First-principles data

[PBE0-D3(BJ)//ωB97X-D3(BJ)] the gas-phase ion-pair formation e⁻ + allyl → CH2=C=CH2⁺ + H⁻ + e⁻, parent molecule: allyl radical (remark: not checked against measurements): thermodynamic threshold (T = 0 K) = 11.30 eV
[PBE0-D3(BJ)//ωB97X-D3(BJ)] gas-phase dissociative electron attachment e⁻ + GeH3(SMe) → GeH3 + SMe⁻ (remark: not checked against measurements): thermodynamic threshold (T = 0 K) = 1.40 eV
[r2SCAN-D4//ωB97X-D3(BJ)] gas-phase dissociative ionization e⁻ + i-C3F7 → C3F6 + F⁺ + 2 e⁻, parent molecule: heptafluoroisopropyl radical (remark: not checked against measurements): thermodynamic threshold (T = 0 K) = 20.56 eV
[ωB97M-V//ωB97X-D3(BJ)] the gas-phase dissociative electron attachment e⁻ + TaCl5(CO) → TaCl4(CO)⁻ + Cl (remark: not checked against measurements): thermodynamic threshold (T = 0 K) = 0.68 eV